B2 CoHf (Pm-3m), on the lattice of CoIn | r2SCAN+SOC | density of states within about 0.2 eV of the Fermi level: 0.413 states/eV per atom | largest spin moment on one atom: 1.340 μB | largest orbital moment on one atom, in size: 0.057 μB
Hf2SSeTe2 (P3m1) | DFT (LDA) | density of states within about 0.2 eV of the Fermi level: 0.260 states/eV per atom
BaPt₃ (R-3m) | DFT-r2SCAN (remark: doubtful) | density of states within about 0.2 eV of the Fermi level: 0.518 states/eV per atom | mean Fermi velocity: 6.094 10⁵ m/s
La2Ni3Ge (R-3m) | DFT-PBEsol | density of states within about 0.2 eV of the Fermi level: 0.825 states/eV per atom | shear modulus (Hill average): 25.15 GPa | Young's modulus (Hill average): 70.19 GPa | elastic constant C11: 172.4 GPa | elastic constant C12: 69.75 GPa | elastic constant C13: 90.46 GPa